Calculated properties

Crystal, Space group, System, Theory, Remark, Result, lab value
bare Al(111), -, "ordered monolayer of the alcohol C12H26O (R-OH → RO* + ½ H2, R = dodecyl), 4.15 molecules per nm², 2 per cell", rev-vdW-DF2, -, number of gauche bonds in the tails 0 per cell; mean number of bonds to the surface 2 per molecule; mean bond length from the molecule's O to the surface's Al 1.97 Å, -
"wurtzite AlN alloyed with Ga and Gd at 8.33% and 8.33% of the cation sites, respectively", -, "σ = 0, Al40Ga4Gd4N48 SQS (one configuration), homogeneous P reversal, wurtzite → h-BN-like → inverted wurtzite", DFT (PBEsol), -, spontaneous polarization (half the charge switched along c) 127.4 μC/cm², -
"Si(100)-2×1 surface saturated with H–Si–Si–NH2 dimers, all oriented the same way within a row", -, "In atom (in C2H6In; bonded to 2 C, and to 2 N of the surface) of the adsorbed product of the step N-H* + InMe3 → N-InMe2* + CH4, 0.85 nm⁻² coverage", r2SCAN ΔSCF on r2SCAN+rVV10 geometries, not checked against measurements; the product may have lower forms, core-level In 3d5/2 binding-energy shift (relative to In bonded to 3 C in gaseous InMe3) -2.06 eV; initial-state part of the In 3d5/2 shift (relative to In bonded to 3 C in gaseous InMe3) -0.53 eV; final-state (screening) part of the In 3d5/2 shift (relative to In bonded to 3 C in gaseous InMe3) -1.53 eV, -
the gas-phase dissociation NiMe2(tmeda) → NiMe2 + tmeda, -, tmeda: tetramethylethylenediamine, PBE0-D3(BJ)//ωB97X-D3(BJ), not checked against measurements; a ground state's spin is unsure, bond dissociation energy at 0 K 1.64 eV, -
gaseous AlH(NH3), -, name: amminehydridoaluminium, binary-encounter-Bethe (BEB) theory on G0W0 levels//ωB97X-D3(BJ), not checked against measurements, "electron-impact ionization rate coefficient (Maxwellian electrons, kT = 2 eV) 1.8e-15 m³/s; electron-impact ionization rate coefficient (Maxwellian electrons, kT = 3 eV) 7.9e-15 m³/s; electron-impact ionization rate coefficient (Maxwellian electrons, kT = 5 eV) 2.9e-14 m³/s; electron-impact ionization rate coefficient (Maxwellian electrons, kT = 10 eV) 9.4e-14 m³/s", -
a shorted capacitor of wurtzite Al0.67Sc0.33N (0001) between Mo(110) electrodes, -, "8 cation planes thick, ordered alloy with zigzag chains of the rarer cation, bcc Mo strained to fit the film, abrupt single-domain model, with Sc in place of all the outermost cations at its top interface, polarized toward the top interface", r2SCAN+rVV10, not checked against measurements, shift of the top interface's electron barrier from the stoichiometric interface's 0.86 eV, -
amorphous In-Ga-Zn oxide (In:Ga:Zn = 1:4:1), -, "O atom (bonded to 2 In, 1 Ga and 1 Zn; 2.78 Å from the defect) at an O vacancy (charge +2; the missing O was bonded to 3 In and 1 Ga; nearest metals In at 2.4 Å, In at 2.5 Å, In at 2.5 Å, Ga at 2.5 Å and Ga at 3.2 Å)", DFT (r2SCAN), "not checked against measurements; a learned potential made the glass; includes a lasting rearrangement of the glass; without the cell's charged background, about 0.2 eV higher per unit of positive charge; with the core hole its sign may differ", initial-state O 1s binding-energy shift (relative to its element's mean in the defect-free film) 0.15 eV; initial-state O 1s binding-energy shift (relative to the same atom without the defect) -0.07 eV, -
Al3Ni2, "P-3m1, no. 164", "Ni2Al3-type (D5₁₃), [2-1-10] uniaxial-stress tension", DFT (r2SCAN), -, strain energy (at 1% tensile strain) 1.0 meV/atom; strain energy (at 2.5% tensile strain) 6.0 meV/atom; strain energy (at 5% tensile strain) 23.4 meV/atom; strain energy (at 7.5% tensile strain) 50.8 meV/atom; strain energy (at 10% tensile strain) 86.7 meV/atom; strain energy (at 12.5% tensile strain) 129.2 meV/atom, -
cation-codoped polar orthorhombic ZrO2 containing Ge (3.12% of cation sites) and Sn (3.12% of cation sites), -, "unstressed, one Zr30GeSnO64 special quasi-random structure, single-domain, long axis labelled 1, positive 3 along the polarization relative to the fluorite parent phase", hybrid DFT (HSE06), not checked against measurements, elastic constant C11 278 GPa; elastic constant C22 382 GPa; elastic constant C33 386 GPa; elastic constant C23 126 GPa; elastic constant C13 75 GPa; elastic constant C12 103 GPa, -
"GeH2(SiH3)–SiH3 + H2O (aqueous Ge–Si cleavage, SiGe cluster model)", -, "no extra explicit H2O, [etchant] = 1 M, direct route, no adduct", LC-ωPBE-D3(BJ)/SMD//B3LYP-D4, this method missed its lab check, "Gibbs energy of the reactant complex relative to the separated reactants (25 °C) 9.5 kJ/mol; Gibbs energy of the transition state relative to the separated reactants (Ge-O forms, Ge-Si breaks and H transfer, 25 °C) 232.1 kJ/mol; Gibbs energy of the product complex relative to the separated reactants (25 °C) 27.7 kJ/mol", -
amorphous In-Ga-O with In:Ga = 1:5, -, "Ga atom (bonded to 4 O; 3.21 Å from the defect) at interstitial H (charge -1; as a hydroxyl; nearest metals Ga at 2.5 Å, Ga at 2.5 Å, Ga at 2.6 Å, Ga at 2.6 Å and Ga at 3.0 Å)", LAK on r2SCAN geometries, "such values missed their lab check; a learned potential made the glass; metals trap two of the electrons, and in HSE06 such forms are almost never as stable as charge +1", quadrupole coupling C_Q of ⁷¹Ga -16.6 MHz, -
aluminum substituting for zinc near the interface of amorphous Al2O3 on amorphous InGaZn4O7, -, "0.0 Å into the amorphous Al2O3 from interface 2, at a site bonded to 3 O, Fermi level at the VBM of amorphous InGaZn4O7, against fcc Al and hcp Zn", hybrid DFT (HSE06), one site in one model; a hybrid's energy for a metal is a doubtful reference; not checked against measurements, formation energy (charge +1) -4.90 eV, -
Ag diffusion along the Σ3 (112)[1-10] symmetric tilt grain boundary in fcc Rh, -, -, DFT (r2SCAN), this method missed its lab check, migration barrier of the pair of substitutional Ag and a vacancy on Rh sites (along [1-10]) 1.25 eV; migration barrier of the pair of substitutional Ag and a vacancy on Rh sites (along [11-1]) 1.46 eV; migration barrier of the Ag interstitial or interstitialcy (along [1-10]) 1.06 eV; migration barrier of the Ag interstitial or interstitialcy (along [11-1]) 1.11 eV, -
amorphous InGaZnO4, -, "O atom (bonded to 2 In and 1 Ga; 3.48 Å from the defect) at an O vacancy with one H 3.4 Å away (charge -1; as H on metal; the missing O was bonded to 3 In and 1 Ga; the metals nearest to the vacant site are Ga at 1.5 Å, Zn at 1.9 Å, Ga at 2.2 Å, Zn at 3.2 Å and Ga at 3.3 Å)", HSE06 on r2SCAN geometries, "such values missed their lab check; a learned potential made the glass; metals trap two of the electrons, and in HSE06 such forms are almost never as stable as charge +1", quadrupole coupling C_Q of ¹⁷O 5.59 MHz, -
glassy In2O3, -, "O atom (bonded to 3 In; 3.11 Å from the defect) at an O vacancy with one H 2.8 Å away (charge -1; as H on metal; the missing O was bonded to 4 In; the metals nearest to the vacant site are In at 1.8 Å, In at 2.1 Å, In at 2.1 Å, In at 2.6 Å and In at 3.7 Å)", HSE06 on r2SCAN geometries, "such values missed their lab check; a learned potential made the glass; it may ionize in a larger cell; metals trap two of the electrons, and in HSE06 such forms are almost never as stable as charge +1", quadrupole coupling C_Q of ¹⁷O 6.27 MHz, -
Co(20-21) slab, "P63/mmc, no. 194", "unreconstructed stepped surface, (10-11) terraces with closely spaced top two planes, PBEsol minimum-energy edge termination with 8-fold coordinated Co as its least coordinated atom", RPBE on rescaled PBEsol geometries, not checked against measurements, surface energy 2.14 J/m², "Co (phase not stated): mean surface energy = 2.282 J/m² (high temperature, printed temperature unit doubtful)"